Fe8NiPd3 (P4/mmm) by DFT (r2SCAN) → net magnetic moment μ 2.1 Bohr magnetons per atom